dissociation of adsorbed CH₂NH into adsorbed CH₂ and NH on Si-terminated C49 TiSi₂(021) (lattice parameters a < c < b) by harmonic transition-state theory on rev-vdW-DF2 (remark: this method missed its lab check on barriers) -> log₁₀(k_−1/s⁻¹), reverse step, per site with θ = 1 for each reacting adsorbate, T = 300 °C -0.8, reactive sticking coefficient at 300 °C (log10) 0.0
the reaction Ta(CH3)3Cl2* → Ta(CH2)(CH3)2Cl2* + H* on Si-terminated TaSi2(10-12) by harmonic transition-state theory on RPBE//rev-vdW-DF2 (remark: the barrier may be too low, as DFT didn't follow the whole path) -> log₁₀(k_−1/s⁻¹), reverse step, per site with θ = 1 for each reacting adsorbate, T = 300 °C 0.3, reactive sticking coefficient at 300 °C (log10) -20.6
surface reaction SiClI(a) → SiI(a) + Cl(a) on the Si termination of hexagonal MoSi₂(101̄1) by harmonic transition-state theory on optB88-vdW//rev-vdW-DF2 (remark: the same calculation in rev-vdW-DF2 missed its lab check on barriers) -> log₁₀(k_−1/s⁻¹), reverse step, per site with θ = 1 for each reacting adsorbate, T = 300 °C 6.3
I-elimination step SiI₂N(C(CH₃)(NCH₃))(CH₃)(ad) → SiIN(C(CH₃)(NCH₃))(CH₃)(ad) + I(ad) on the Co/Si termination of CoSi(100) by harmonic transition-state theory on optB88-vdW//rev-vdW-DF2 (remark: the same calculation in rev-vdW-DF2 missed its lab check on barriers; an adsorbate has partly split; close to its periodic image, so may depend on the cell's size; the saddle has no imaginary mode on a rigid slab) -> log₁₀(k_−1/s⁻¹), reverse step, per site with θ = 1 for each reacting adsorbate, T = 300 °C 9.2
CH₂CH₂I* dissociation to C₂H₄* + I* at the (0001) surface of cobalt by harmonic transition-state theory on optB88-vdW//rev-vdW-DF2 (remark: the same calculation in rev-vdW-DF2 missed its lab check on barriers; no saddle, as the path falls straight to the products; a reactant or product has no intact minimum) -> log₁₀(k_−1/s⁻¹), reverse step, per site with θ = 1 for each reacting adsorbate, T = 300 °C -4.4
conversion of the ring species cyclo[CH₂CH₂CH₂CH₂CH₂]* to cyclo[CH₂CH₂CH₂CH₂CH]* with release of H* onto Al/Sc-terminated Al₃Sc(111) by harmonic transition-state theory on RPBE//rev-vdW-DF2 -> log₁₀(k_−1/s⁻¹), reverse step, per site with θ = 1 for each reacting adsorbate, T = 300 °C 5.2, reactive sticking coefficient at 300 °C (log10) -16.7
HCOOH* → CHOH* + O* on Mo(110) precovered with 10.7 O/nm², 1.12 nm² cell by harmonic transition-state theory on rev-vdW-DF2 (remark: this method missed its lab check on clean surfaces' barriers; the layer has a lower arrangement that the search missed; the barrier may be far too high, as the path may not begin at the reactant's lowest pose; counts from the reactant's rearranged layer; the top may be too high, as its layer is in a higher form than the reactant's) -> log₁₀(k_−1/s⁻¹), reverse step, per site with θ = 1 for each reacting adsorbate, T = 300 °C -6.4
the reaction SiH4* → SiH3* + H* on Ni-terminated δ-Ni2Si(100) (axes b < a < c) precovered with 1.9 (EtCp) per nm², 1.57 nm² cell by harmonic transition-state theory on RPBE//rev-vdW-DF2 -> log₁₀(k_−1/s⁻¹), reverse step, per site with θ = 1 for each reacting adsorbate, T = 300 °C 13.1, log10 of the reactive uptake coefficient at 300 °C, excluding site blocking by the layer -1.9
reaction HI* + O* → OH* + I* on Al-terminated θ-CuAl2(001) by harmonic transition-state theory on r²SCAN+rVV10//rev-vdW-DF2 (remark: the same calculation in rev-vdW-DF2 missed its lab check on barriers; a lower minimum than the products' lies just after the saddle) -> log₁₀(k_−1/s⁻¹), reverse step, per site with θ = 1 for each reacting adsorbate, T = 300 °C 3.1
CH₃CH₂CH₃* dissociation to CH₃CH₂CH₂* + H* at the (101̄1) surface of ruthenium by harmonic transition-state theory on RPBE//rev-vdW-DF2 -> log₁₀(k_−1/s⁻¹), reverse step, per site with θ = 1 for each reacting adsorbate, T = 300 °C 5.6, reactive sticking coefficient at 300 °C (log10) -11.4
the reaction CH2OH* → CH2* + OH* on Mo/N-terminated β-Mo2N(001) by harmonic transition-state theory on RPBE//rev-vdW-DF2 -> log₁₀(k_−1/s⁻¹), reverse step, per site with θ = 1 for each reacting adsorbate, T = 300 °C -0.3
the reaction Al(N(CH3)3)* → Al* + N(CH3)3* on Rh(111) precovered with 9.9 AlCl per nm², 1.01 nm² cell by harmonic transition-state theory on RPBE//rev-vdW-DF2 (remark: the layer rearranges into a higher form than its reference, and a lower one may exist; the saddle has no imaginary mode on a rigid slab; the surface itself rearranges; may be too fast, as any rise to the separated fragments isn't counted) -> log₁₀(k_−1/s⁻¹), reverse step, per site with θ = 1 for each reacting adsorbate, T = 300 °C 1.8
Al(CH₃)₃Cl* + Rh(CO)₂* → Al(CH₃)₂Cl* + Rh(CH₃)(CO)₂* step on the (110) surface of RhAl with mixed Al/Rh termination by harmonic transition-state theory on optB88-vdW//rev-vdW-DF2 (remark: the same calculation in rev-vdW-DF2 missed its lab check on barriers) -> log₁₀(k_−1/s⁻¹), reverse step, per site with θ = 1 for each reacting adsorbate, T = 300 °C 5.9
MoF₄(ads) → MoF₃(ads) + F(ads) on Si-terminated Mo₃Si(110) by harmonic transition-state theory on RPBE//rev-vdW-DF2 -> log₁₀(k_−1/s⁻¹), reverse step, per site with θ = 1 for each reacting adsorbate, T = 300 °C 6.1
the reaction H2O* + Cl* → HCl* + OH* on Si-terminated CoSi2(111) by harmonic transition-state theory on optB88-vdW//rev-vdW-DF2 (remark: the same calculation in rev-vdW-DF2 missed its lab check on barriers; no saddle was found on the path) -> log₁₀(k_−1/s⁻¹), reverse step, per site with θ = 1 for each reacting adsorbate, T = 300 °C 13.1
reaction Ir(CH3CH(CH2)CH3)F5* → Ir(CH3C(CH2)CH3)F5* + H* on Al/Ir-terminated IrAl(110) by harmonic transition-state theory on optB88-vdW//rev-vdW-DF2 (remark: the same calculation in rev-vdW-DF2 missed its lab check on barriers) -> log₁₀(k_−1/s⁻¹), reverse step, per site with θ = 1 for each reacting adsorbate, T = 300 °C 5.8